Simulation summary

At the r2SCAN+rVV10 level, a La$_2$Zr$_2$O$_7$(110) [Fd$\bar{3}$m]/KHoS$_2$(0001) [R$\bar{3}$m] junction shows an ideal work of separation of 0.728 J/m2, a minimum atom–atom distance between film and substrate of 2.58 angstrom and an interfacial dipole shift of 2.27 eV.
At the r2SCAN+rVV10 level, Mo0.25W0.75S2 on ZrS2 shows an interlayer binding energy per unit area of 15.8 meV Å⁻², an interlayer distance of 3.30 angstrom and a dipole-induced potential step at the interface of -0.0715 eV.
According to r2SCAN+rVV10, the (100) surface plane of cubic In$_7$GaP$_8$ (space group #216) has a surface energy per unit area of 1.11 J/m2.
At the r2SCAN with HSE06 band edges level, the Al$_2$O$_3$/Ni$_3$Zn interface (remark: a learned potential made the glass; doubtful) shows a hole injection barrier of 4.06 eV.
At the r2SCAN+rVV10 with HSE06 band edges level, an YPd$_3$(110) [Pm$\bar{3}$m]/ZnSe(110) [F$\bar{4}$3m] stack (remark: this method failed a lab check: a barrier's change between two metals on one substrate) shows an electron injection barrier of 0.998 eV and a hole injection barrier of 1.34 eV.
At the r2SCAN+rVV10 level, an Al(110) [Fm$\bar{3}$m]/RuB$_2$(110) [Pmmn] junction shows an ideal work of separation of 2.72 J/m2, a minimum atom–atom distance between film and substrate of 2.32 angstrom and a ΔΦ (Al relative to RuB$_2$) of -1.30 eV.
At the r2SCAN+rVV10 level, a RbAgO(101) [I4/mmm]/SrSb$_2$O$_6$(10$\bar{1}$1) [P$\bar{3}$1m] junction shows an ideal work of separation of 0.755 J/m2, a minimum atom–atom distance between film and substrate of 1.97 angstrom and an interfacial dipole shift of -2.30 eV.
According to r2SCAN+rVV10, a RbO(001) [Immm]/ZnTe(100) [F$\bar{4}$3m] junction, lattice match 2 has an ideal work of separation of 0.246 J/m2, a minimum atom–atom distance between film and substrate of 3.72 angstrom and an interfacial dipole shift of -1.89 eV.
According to r2SCAN+rVV10 with HSE06 band edges, YPtSb(110) [F$\bar{4}$3m] on top of CuAlSe$_2$(110) [I$\bar{4}$2d] has a valence-band offset (YPtSb minus CuAlSe$_2$) of 1.52 eV and a conduction-band offset (YPtSb minus CuAlSe$_2$) of -0.142 eV.
According to r2SCAN+rVV10, Pm-3m HoMg(110) on R-3m Cs2O(0001) (remark: this method failed a lab check: work of separation) has an ideal work of separation of 0.363 J/m2.
At the r2SCAN+rVV10 level, a LuN(100) [Fm$\bar{3}$m]/AlGaN$_2$(100) [Pmc2$_1$] [wurtzite (11-20)] junction shows an ideal work of separation of 1.24 J/m2, a minimum atom–atom distance between film and substrate of 2.00 angstrom and an interfacial dipole shift of -1.00 eV.
According to r2SCAN+rVV10 with HSE06 band edges, Mg(0001)/rhombohedral oxyfluoride-structured YOF(0001) has an electron injection barrier of 1.80 eV.
According to r2SCAN+rVV10 with HSE06 band edges, AlN(10$\bar{1}$0) [P6$_3$mc] on top of La$_2$O$_2$Se(01$\bar{1}$1) [P$\bar{3}$m1] has a valence-band offset (AlN minus La$_2$O$_2$Se) of -0.987 eV and a conduction-band offset (AlN minus La$_2$O$_2$Se) of 1.40 eV.
According to r2SCAN+rVV10, a Ni$_2$In$_3$(01$\bar{1}$1) [P$\bar{3}$m1]/NiSb$_2$(101) [Pnnm] junction has an ideal work of separation of 1.47 J/m2, a minimum atom–atom distance between film and substrate of 2.50 angstrom and a ΔΦ (Ni$_2$In$_3$ relative to NiSb$_2$) of -0.482 eV.
At the r2SCAN+rVV10 with HSE06 band edges level, F-43m BAs(111)B on P63/mmc InGaO3(0001) shows a valence-band offset (BAs minus InGaO$_3$) of 3.83 eV and a conduction-band offset (BAs minus InGaO$_3$) of 2.28 eV.
According to r2SCAN+rVV10, a Rh(111) [Fm$\bar{3}$m]/SrSb$_2$O$_6$(11$\bar{2}$0) [P$\bar{3}$1m] junction (remark: this method failed a lab check: work of separation) has an ideal work of separation of 1.93 J/m2.
According to r2SCAN+rVV10, Cu(111)/β-NaFeO2-structured LiGaO$_2$(010) (remark: this method failed a lab check: a work of adhesion's change between two substrates) has an ideal work of separation of 1.30 J/m2, a W$_{ad}$ (capped at 2γ_metal) of 1.30 J/m2 and a Young–Dupré contact angle of 107 °.
According to r²SCAN, TiNbC2 (space group R-3m) (remark: the crystal is unstable) has a reaction exothermicity with solid nickel of 0.08 eV per Ni atom.
According to r2SCAN+rVV10, a Pt$_2$Si(101) [I4/mmm]/Cu(100) [Fm$\bar{3}$m] junction, lattice match 4 has an ideal work of separation of 2.90 J/m2, a minimum atom–atom distance between film and substrate of 2.41 angstrom and a ΔΦ (Pt$_2$Si relative to Cu) of 0.319 eV.
According to r2SCAN+rVV10, a K(100) [Im$\bar{3}$m]/InGaN$_2$(010) [Pmc2$_1$] [wurtzite (10-10)] junction has a minimum atom–atom distance between film and substrate of 2.69 angstrom and an interfacial dipole shift of -2.15 eV.
According to r2SCAN+rVV10, a TiN(100) [Fm$\bar{3}$m]/Li$_3$TaO$_4$(001) [C2/c] junction has a minimum atom–atom distance between film and substrate of 2.04 angstrom and an interfacial dipole shift of -0.235 eV.
At the r2SCAN+rVV10 level, an Ag(100) [Fm$\bar{3}$m]/Cu$_2$GeTe$_3$(010) [Imm2] junction shows an ideal work of separation of 0.996 J/m2, a minimum atom–atom distance between film and substrate of 2.65 angstrom and a ΔΦ (Ag relative to Cu$_2$GeTe$_3$) of -0.328 eV.
According to r2SCAN+rVV10 with HSE06 band edges, SiH/In2Se3-tet bilayer (remark: this method failed a lab check: barrier for holes) has a valence-band offset (In$_2$Se$_3$-tet minus SiH) of 0.0354 eV.
At the r2SCAN+rVV10 level, P-43m Cu3TaTe4(100) on Cmcm Sr2Ta2O7(010) shows an ideal work of separation of 0.678 J/m2, a minimum atom–atom distance between film and substrate of 1.89 angstrom and an interfacial dipole shift of -0.193 eV.